Calculations on the NaF(100)/hexagonal CdSe(10-10) heterojunction, fit 2 with r2SCAN+rVV10 with HSE06 band edges yield a hole barrier from the film into the substrate of -3.75 eV and an electron barrier from the substrate into the film of 3.63 eV.
Calculations on the WSe₂(0001)/PbS(100) heterojunction with r2SCAN+rVV10 with HSE06 band edges yield a hole barrier from the film into the substrate of -0.723 eV and an electron barrier from the substrate into the film of 0.249 eV.
Calculations on the Ca₃SnO(100)/BaSnO₃(100) heterojunction with r2SCAN+rVV10 with HSE06 band edges yield a hole barrier from the film into the substrate of 4.49 eV and an electron barrier from the substrate into the film of 2.15 eV.
With r2SCAN+rVV10 with HSE06 band edges, we obtain for the AlInP₂(112) [zincblende (110)]/ZnF₂(100) heterojunction a hole barrier from the film into the substrate of 4.58 eV and an electron barrier from the substrate into the film of 0.609 eV.
Calculations on the FeS₂(100)/SmSF(001) heterojunction with r2SCAN+rVV10 with HSE06 band edges (remark: 4f levels left out) yield a hole barrier from the film into the substrate of 0.826 eV and an electron barrier from the substrate into the film of 1.03 eV.
With r2SCAN+rVV10 with HSE06 band edges, we obtain for Fm-3m Tl2PtCl6(111) on P-3m1 ZrSe2(0001) a hole barrier from the film into the substrate of -1.32 eV and an electron barrier from the substrate into the film of 0.397 eV.
Calculations on the PbF₂(111)/TaON(100) heterojunction with r2SCAN+rVV10 with HSE06 band edges yield a hole barrier from the film into the substrate of -1.02 eV and an electron barrier from the substrate into the film of 1.33 eV.
With r2SCAN+rVV10 with HSE06 band edges, we obtain for the ZnTe(110)/Ca₂Si(011) heterojunction a hole barrier from the film into the substrate of -0.641 eV and an electron barrier from the substrate into the film of 0.717 eV.
With r2SCAN+rVV10 with HSE06 band edges, we obtain for the Cs₂PtC₂(10-10)/Ta₃N₅(110) heterojunction a hole barrier from the film into the substrate of 2.26 eV and an electron barrier from the substrate into the film of 1.54 eV.
Calculations on the BaS(100)/ferroelectric orthorhombic ZrO₂(100) heterojunction with r2SCAN+rVV10 with HSE06 band edges yield a hole barrier from the film into the substrate of 1.79 eV and an electron barrier from the substrate into the film of -0.645 eV.
With r2SCAN+rVV10 with HSE06 band edges, we obtain for the RuTe₂(110)/GaP(110) heterojunction a hole barrier from the film into the substrate of -0.383 eV and an electron barrier from the substrate into the film of -1.89 eV.
Calculations on the CsCuO(100)/SiC(100) (F-43m) heterojunction with r2SCAN+rVV10 with HSE06 band edges yield a hole barrier from the film into the substrate of -0.266 eV and an electron barrier from the substrate into the film of -0.303 eV.
Calculations on Pnma NdRhO3(100) on I-42d CuInS2(110) with r2SCAN+rVV10 with HSE06 band edges (remark: 4f levels left out) yield a hole barrier from the film into the substrate of -0.213 eV and an electron barrier from the substrate into the film of 0.861 eV.
Calculations on Pm-3m BaSnO3(110) on Fd-3m MgAl2O4(110), fit 2 with r2SCAN+rVV10 with HSE06 band edges yield a hole barrier from the film into the substrate of 0.328 eV and an electron barrier from the substrate into the film of -4.36 eV.
Calculations on the BaS(100)/Ca₄P₂O(001) heterojunction with r2SCAN+rVV10 with HSE06 band edges yield a hole barrier from the film into the substrate of -1.33 eV and an electron barrier from the substrate into the film of -0.298 eV.
With r2SCAN+rVV10 with HSE06 band edges, we obtain for the hexagonal MoS₂(0001)/ZnO(0001)A heterojunction a hole barrier from the film into the substrate of 0.0283 eV and an electron barrier from the substrate into the film of -1.05 eV.
Calculations on the cubic CdSe(110)/CdZnTe₂(112) [zincblende (110)] heterojunction with r2SCAN+rVV10 with HSE06 band edges yield a hole barrier from the film into the substrate of -0.820 eV and an electron barrier from the substrate into the film of -0.959 eV.
Calculations on the ZrS₃(001)/InP(110) heterojunction with r2SCAN+rVV10 with HSE06 band edges yield a hole barrier from the film into the substrate of -1.10 eV and an electron barrier from the substrate into the film of -0.514 eV.
With r2SCAN+rVV10 with HSE06 band edges, we obtain for P-62m NaO(10-10) on Fd-3m La2Zr2O7(110) a hole barrier from the film into the substrate of 0.391 eV and an electron barrier from the substrate into the film of -1.18 eV.
With r2SCAN+rVV10 with HSE06 band edges, we obtain for the MgCN₂(01-12)/Ba₄As₂O(001) heterojunction a hole barrier from the film into the substrate of -1.88 eV and an electron barrier from the substrate into the film of 2.01 eV.
Calculations on the InAs(110)/HfSe₃(001) heterojunction with r2SCAN+rVV10 with HSE06 band edges yield a hole barrier from the film into the substrate of 0.660 eV and an electron barrier from the substrate into the film of 0.125 eV.
Calculations on the ZnAl₂S₄(110)/B(11-20) heterojunction with r2SCAN+rVV10 with HSE06 band edges yield a hole barrier from the film into the substrate of -3.28 eV and an electron barrier from the substrate into the film of -1.92 eV.
Calculations on the LaSF(001)/tetragonal BaTiO₃(100) heterojunction with r2SCAN+rVV10 with HSE06 band edges yield a hole barrier from the film into the substrate of 0.252 eV and an electron barrier from the substrate into the film of -0.679 eV.
Calculations on the Cu₂O(110)/cubic CdS(110) heterojunction with r2SCAN+rVV10 with HSE06 band edges yield a hole barrier from the film into the substrate of 0.790 eV and an electron barrier from the substrate into the film of 0.632 eV.